Calculated properties

Crystal & Space group & Case & Theory & Remark & Result \\
\hline
Cu2 Rh7 Sr3 & R$\bar{3}$m, #166 & - & PET-OMat-S (machine-learned potential) & - & atomic volume 18.2 Å3/atom \\
C1 Cr1 & Fm$\bar{3}$m, #225 & - & AM05 & - & atomic volume 8.2 Å3/atom \\
Cu1 F6 Gd1 & R$\bar{3}$m, #166 & on the lattice of LaCuF6 & PBEsol+SOC & - & maximum spin magnetic moment on a single atom 6.769 μ_B; largest magnitude of the atomic orbital moment μ$_{L}$ 0.088 μ_B \\
Nb2 Se6 Sn1 & C2/m, #12 & - & rVV10 & - & DOS near E$_{F}$ (about ±0.2 eV) 0.498 states/eV per atom \\
Au6 Li1 Mn1 & C2/m, #12 & on the lattice of MnAu6Zn & PBEsol & - & average nearest-neighbor distance 2.810 Å; mean bond length between the Li site and its 12 nearest neighbours 2.841 Å \\
ScBr2I & P63/mmc & - & TASK & - & DOS near E$_{F}$ (about ±0.2 eV) 0.747 states/eV per atom \\
HfZrIr6B & F-43m & +3% biaxial strain in the (001) plane & PBEsol & - & DOS near E$_{F}$ (about ±0.2 eV) 0.410 states/eV per atom; strain energy 38.12 meV/atom; mean biaxial stress (tension positive) 13.56 GPa \\
CSe2 & Pbcn & - & HSE06+D3 & - & calculated minimum direct energy gap 3.173 eV; hole effective mass (harmonic mean over directions) 0.958 m0 \\
Mo1 O6 W2 & P$\bar{3}$1m, #162 & - & MS-PBEl & doubtful: it includes the strain energy of another functional's geometry & ΔH$_{f}$ -1.60 eV per atom \\
Ge3 Ta1 Ti1 V1 & Imm2, #44 & - & PBEsol & - & DOS near E$_{F}$ (about ±0.2 eV) 0.794 states/eV per atom \\
Fe1 S6 V2 & C2/m, #12 & - & rev-vdW-DF2 & - & mean bond length between the Fe site and its 6 nearest neighbours 2.294 Å \\
BeZn4Se5 & I-4 & - & TASK & - & hole effective mass (harmonic mean over directions) 0.360 m0 \\